DFT results

DFT (r2SCAN) gives Nb<sub>3</sub>Re<sub>2</sub>N<sub>4</sub> in P6<sub>3</sub>/mmc, No. 194 a net moment of 0.00 μB per atom. DFT (r2SCAN) predicts that LiCrTe<sub>2</sub> in P-6m2, No. 187 has a net moment of 0.00 μB per atom. DFT (r2SCAN) predicts that Ba3(PO4)2 in R-3m has a net moment of 0.00 μB per atom. DFT (r2SCAN) predicts that LiAlSb<sub>4</sub>O<sub>8</sub> in P-4b2, No. 117 has a net moment of 0.00 μB per atom. hybrid DFT (HSE06) gives RbSn3Sb3 in P3m1 a net moment of 0.00 μB per atom. r2SCAN+U predicts that NiPd(BO<sub>3</sub>)<sub>2</sub> in R-3, No. 148 has a net moment of 0.00 μB per atom. DFT (r2SCAN) gives Y2AuH4 in I4/mmm a net moment of 0.00 μB per atom. DFT (r2SCAN) predicts that RbBiF4 in Ama2 has a net moment of 0.00 μB per atom. DFT (r2SCAN) predicts that RbBaBiInO<sub>6</sub> in F-43m, No. 216 has a net moment of 0.10 μB per atom. r2SCAN+rVV10 predicts that Ag2GaNbO2(AsO4)2 in Pna21 has a net moment of 0.00 μB per atom. hybrid DFT (HSE06) predicts that ScTi(BO<sub>3</sub>)<sub>2</sub> in P2<sub>1</sub>/c, No. 14 (remark: the magnetic order is undecided) has a net moment of 0.10 μB per atom. r2SCAN+U+rVV10 predicts that CuBeF4 in Pnma (remark: the magnetic order is undecided) has a net moment of 0.00 μB per atom. r2SCAN+U gives TaV<sub>3</sub>O<sub>4</sub>(PO<sub>4</sub>)<sub>4</sub> in P4, No. 75 a net moment of 0.00 μB per atom. optB86b-vdW gives Ba<sub>8</sub>O<sub>7</sub> in R-3m, No. 166 a net moment of 0.00 μB per atom. DFT (r2SCAN) gives BaPbSi<sub>2</sub>O<sub>6</sub> in Cmcm, No. 63 a net moment of 0.00 μB per atom. r2SCAN+U gives alpha-CuMoO<sub>4</sub> (remark: the magnetic order is undecided) a net moment of 0.06 μB per atom. DFT (r2SCAN) predicts that Ca3Mg(CO3)4 in P21 has a net moment of 0.00 μB per atom. DFT (r2SCAN) predicts that Tc<sub>2</sub>IrN in P-6m2, No. 187 has a net moment of 0.00 μB per atom. DFT (r2SCAN) predicts that LiMo<sub>4</sub>N<sub>5</sub> in R3m, No. 160 has a net moment of 0.00 μB per atom. r2SCAN+rVV10 predicts that DyGaI<sub>3</sub>Br in P2<sub>1</sub>/c, No. 14 (remark: 4f moments left out) has a net moment of 0.00 μB per atom. r2SCAN+rVV10 predicts that Sr<sub>2</sub>Pr<sub>3</sub>As<sub>4</sub>Br in R-3m, No. 166 (remark: 4f moments left out) has a net moment of 0.00 μB per atom. r2SCAN+rVV10 gives P<sub>4</sub>Se<sub>3</sub> in P2<sub>1</sub>/m, No. 11 a net moment of 0.00 μB per atom. DFT (r2SCAN) gives Sc4ZnAl3 in R-3m a net moment of 0.00 μB per atom. r2SCAN+rVV10 gives ZrP<sub>2</sub>O<sub>6</sub>S in I-42d, No. 122 a net moment of 0.00 μB per atom. r2SCAN+rVV10 gives TlPO<sub>3</sub> in Pnma, No. 62 a net moment of 0.00 μB per atom. DFT (r2SCAN) gives CsSrAsO<sub>3</sub> in P3, No. 143 a net moment of 0.00 μB per atom. r2SCAN+U predicts that MnSnGeO<sub>5</sub> in P-1, No. 2 has a net moment of 0.00 μB per atom. r2SCAN+D4 predicts that Hf2CI2 in P-3m1 has a net moment of 0.00 μB per atom. DFT (r2SCAN) gives RuIr<sub>2</sub>ZnGa<sub>2</sub>Ge<sub>2</sub> in Pnn2, No. 34 a net moment of 0.00 μB per atom. r2SCAN+rVV10 predicts that NaAlGe<sub>5</sub> in P1, No. 1 has a net moment of 0.00 μB per atom. r2SCAN+D4 predicts that Y4ZrN3Cl4 in R-3m has a net moment of 0.00 μB per atom. optB86b-vdW predicts that GeRuTe in Pmn21 has a net moment of 0.00 μB per atom.